DFT results

WSi2 (I4/mmm), La migration by the vacancy mechanism, on Si's site, paired with a vacancy of Si | PBEsol on r²SCAN geometries (remark: not checked against measurements; may not be converged with the cell's size) | Eb(solute–vacancy), with Eb > 0 for attraction: 2.54 eV
amorphous indium zinc oxide with an atomic In:Zn ratio of 1:1, O atom (bonded to 1 In and 3 Zn; 2.77 Å from the defect) at an O vacancy (charge +2; the missing O was bonded to 4 In; nearest metals In at 2.1 Å, In at 2.3 Å, In at 2.6 Å, In at 2.7 Å and Zn at 3.0 Å) | LAK on r²SCAN geometries (remark: such values missed their lab check; a learned potential made the glass; includes a lasting rearrangement of the glass) | C_Q (e²qQ/h) of ¹⁷O: -4.00 MHz
am-InGaZnO4, O atom (neighbours Ga at 1.85 Å (which has 4 O), Ga at 1.86 Å (4 O), Zn at 2.00 Å (4 O); 2.83 Å from the defect) at an O vacancy (charge +2; the missing O was bonded to 1 In and 2 Ga; nearest metals In at 2.1 Å, Ga at 2.6 Å, Ga at 2.7 Å, Ga at 2.8 Å and Zn at 3.0 Å) | r²SCAN with a full core hole (remark: such values missed their lab check; a learned potential made the glass; includes a lasting rearrangement of the glass) | O K-edge XANES onset shift (same atom, with defect minus without): -0.42 eV | O K-edge NEXAFS centroid shift referenced to the same atom without the defect: -0.12 eV
dimerized (100) face of Si0.5Ge0.5 (2×1 reconstruction, every dimer atom singly H-terminated), reaction Ge-H* + SiMe3(NMe2) → Ge-SiMe3* + HNMe2 (SiMe3(NMe2) = (dimethylamino)trimethylsilane), lateral cell area: 1.22 nm² | rev-vdW-DF2//r²SCAN+rVV10 (remark: r2SCAN+rVV10 missed its lab check on barriers; one random arrangement of the alloy) | activation energy Ea referenced to the adsorbed state: 0.81 eV | ΔE‡ relative to the separated reactants: 0.35 eV
the reaction N2H4* → 2 NH2* on Rh(111) precovered with 4.0 Cl per nm², 1.01 nm² cell | r²SCAN+rVV10//rev-vdW-DF2 (remark: the same calculation in rev-vdW-DF2 missed its lab check on clean surfaces' barriers; any barrier to entering the layer is left out; the slab's lower magnetic state isn't used) | Ea,app (from the gas-phase reactant): -1.29 eV
the product complex of the gas-phase ligand exchange Al(CH3)2Cl + AlH3 → AlH(CH3)2 + AlH2Cl, singlet | ωB97X-D3(BJ) | d(Al–Cl) for the bond broken by the reaction: 3.95 Å | bond order (Mayer) of the Al–Cl bond broken on going from reactants to products: 0.00 | d(Al–H) for the bond broken by the reaction: 1.71 Å | bond order (Mayer) of the Al–H bond broken on going from reactants to products: 0.51 | Al–H distance (bond formed in the reaction): 1.77 Å | bond order (Mayer) of the Al–H bond formed on going from reactants to products: 0.42
amorphous TiO2 surface with an OH density of 4.1 nm⁻², tetrakis(dimethylamido)titanium adsorbed, lateral cell area: 1.46 nm² | transition-state theory on r²SCAN+rVV10 (remark: not checked against measurements; one patch of a glass that a learned potential made) | Arrhenius desorption activation energy of the intact molecule at 250 °C: 1.77 eV | log10 of the attempt frequency for molecular desorption in s⁻¹ at 250 °C: 24.3 | 150 °C rate constant for desorption as the intact molecule, as log10(k/s⁻¹): 3.2 | 250 °C rate constant for desorption as the intact molecule, as log10(k/s⁻¹): 7.3 | 350 °C rate constant for desorption as the intact molecule, as log10(k/s⁻¹): 10.0 | 450 °C rate constant for desorption as the intact molecule, as log10(k/s⁻¹): 11.9
Hf-doped wurtzite GaN with Hf on 12.5% of cation sites and charge-compensating vacancies on 4.17% of cation sites, σ = 0, single SQS configuration, Ga40Hf6N48 | PBEsol (remark: not checked against measurements) | electromechanical coupling factor kt²: 4.1 %
H-passivated Si(111) (one H per top-layer Si), recoil ejection of H from the surface, 1.15 nm² slab at 0 K, outermost H with 1 bond to substrate Si, launched at 3.642 eV along the outward normal, single run | r²SCAN molecular dynamics | magnetisation integrated within the H's atomic spheres at t = 2.16 fs: 0.00 Bohr magnetons | magnetisation integrated within the H's atomic spheres at t = 5.06 fs: 0.00 Bohr magnetons | magnetisation integrated within the H's atomic spheres at t = 9.53 fs: 0.32 Bohr magnetons | magnetisation integrated within the H's atomic spheres at t = 14.91 fs: 0.36 Bohr magnetons
amorphous In-Ga-Zn oxide (In:Ga:Zn = 2:2:1), Ga atom (bonded to 4 O; 3.73 Å from the defect) at interstitial H (charge +1; as a hydroxyl; nearest metals Ga at 2.4 Å, In at 2.5 Å, Ga at 2.5 Å, Zn at 2.6 Å and Ga at 2.9 Å) | r2SCAN (remark: not checked against measurements; a learned potential made the glass; without the cell's charged background, about 0.2 eV higher per unit of positive charge; with the core hole its sign may differ) | Ga 1s binding energy shift in the initial-state approximation, relative to the Ga mean in the pristine film: 0.86 eV | defect-induced initial-state shift in the Ga 1s binding energy of the same atom: 0.49 eV
dissociative electron capture by gaseous SiOF2 to give SiOF⁻ and atomic fluorine | r²SCAN-D4//ωB97X-D3(BJ) (remark: not checked against measurements) | thermochemical threshold at 0 K: 3.35 eV
3C-SiC (F-43m), Ag on C's site, charge +3 | HSE06 (partly with r²SCAN force constants) + T-matrix (remark: not checked against measurements; the defect's scattering is probably a little low; a weak resonance can come from the cell's size; from a small supercell, whose images affect the defect strongly) | ν_res for phonon scattering: 1.8 THz
Si_Ta in TaSi2(10-12) (Si termination, depth 1.2 Å), Si moves off-site on relaxation | rev-vdW-DF2 | Si height above the topmost atoms of the clean surface: 0.04 Å | Si displacement from the ideal lattice site: 2.13 Å | interatomic distance between Si and the closest other Si: 2.30 Å | shortest Si–Ta distance: 2.57 Å | atoms-in-molecules (AIM) charge of silicon: -0.12 e | maximal displacement magnitude among host atoms: 1.08 Å
dried amorphous SiO2, with strained, exposed Si and 1.4 free OH per nm², reaction HfCl4 → HfCl3* + Cl* at a full inhibitor layer of aniline (bound by aniline → C6H6N* + H*; 1.4 per nm²), less one molecule per cell,, 1.45 nm² cell | HSE06-D3(BJ)//r²SCAN+rVV10 (remark: not checked against measurements; one patch of a glass that a learned potential made; the slab has a lower form) | ΔE‡ relative to the separated reactants: -0.98 eV | activation energy Ea referenced to the adsorbed state: 0.53 eV | ΔETS = ETS(with inhibitor) − ETS(without inhibitor), best site on each surface: 0.11 eV | reaction energy to the adsorbed products, relative to the separated reactants: -3.56 eV
CHCCHCC adsorbed on Ru(0001) | optB88-vdW//rev-vdW-DF2 (remark: the same calculation in rev-vdW-DF2 missed its lab check) | formation energy ΔEf with respect to gaseous CH4 and H2: 5.38 eV
reaction SiH* → H* + Si* on Ni/Si-terminated NiSi(010) (axes b < a < c) | harmonic transition-state theory on RPBE//rev-vdW-DF2 | log₁₀ of the forward rate constant kf (s⁻¹) at 200 °C: 10.6 | log₁₀ of the forward rate constant kf (s⁻¹) at 300 °C: 10.9 | log₁₀ of the forward rate constant kf (s⁻¹) at 400 °C: 11.2 | log10 kb (s⁻¹ per site, unit coverages) at 300 °C: 10.6
aluminium (Fm-3m), r2SCAN-relaxed structure | HSE06 + Boltzmann transport with a constant mean free path (remark: the same calculation in r2SCAN missed its lab check) | low-field ordinary Hall constant at 295 K (positive if hole-like): -0.413 ×10⁻¹⁰ m³/C
aqueous equilibrium [MoO(O2)2(OH)(H2O)]⁻ ⇌ [MoO2(O2)2]²⁻ + H2O + H⁺, ligand, in any protonation state: peroxide | ωB97M-V/SMD//B3LYP-D4 with 12 explicit outer waters (remark: this method missed its lab check; the method's mean absolute error on like measurements is 1.6 log units) | −log₁₀ Ka (T = 25 °C): 7.8 | standard-state reaction Gibbs free energy (25 °C): 44.4 kJ/mol
the gas-phase dissociative electron attachment e⁻ + BMe2(NH2) → BMe(NH2) + CH3⁻ | ωB97M-V//ωB97X-D3(BJ) (remark: not checked against measurements) | thermochemical threshold at 0 K: 4.45 eV
amorphous indium zinc oxide with an atomic In:Zn ratio of 1:5, Zn atom (bonded to 4 O at 1.94 to 2.12 Å), defect-free, melt-quenched sample 1 | LAK on r²SCAN geometries (remark: such values missed their lab check; a learned potential made the glass) | QCC C_Q for Zn-67: 38.5 MHz
zircon (ZrSiO4), Zr-site vacancy, lowest-energy structure taken separately for each charge | HSE06 (remark: not checked against measurements) | relaxation volume for q = -2, EF at the VBM: 8.3 Å3 | trace of the relaxation volume tensor for q = -2, EF at the CBM: -0.5 Å3 | change in formation energy per unit tensile biaxial strain in the (001) plane for charge state -2 with the Fermi level at the valence band maximum: -102 meV/% | minimum ∂E_form/∂ε over orientations, uniaxial tension along [100] with lateral relaxation, charge state -2, Fermi level at Ev: -110 meV/% | max ∂E_form/∂ε for [100] uniaxial stress, tension positive, maximum taken over orientations, charge state q = -2, εF = VBM: 13 meV/%
In single atom on free-standing 1H-phase MoS2 monolayer with one Nb dopant occupying one Mo site, as adsorbed, periodic sheet model with 81 atoms | HSE06+rVV10 on r²SCAN+rVV10 geometries | highest occupied molecular orbital (HOMO) energy with respect to the vacuum on the atom's side of the sheet: -5.96 eV | LUMO energy referenced to vacuum at the atom-bearing face: -3.81 eV
polar o-ZrO2 with 3.12% of the cations replaced by Ca and 1.56% of the O sites left vacant as compensation, biaxially strained (-2%) (111) film, single Zr31CaO63 SQS, coherent polarization reversal, O-crossing path through Pbcm (cation planes traversed) | HSE06 on r²SCAN+rVV10 geometries | theoretical electronic band gap (at the transition state): 4.77 eV
the gas-phase dissociative ionization e⁻ + AsH2(NHMe) → AsH(NHMe)⁺ + H + 2 e⁻ | B2GP-PLYP-D3(BJ)//ωB97X-D3(BJ) (remark: not checked against measurements) | thermochemical threshold at 0 K: 9.75 eV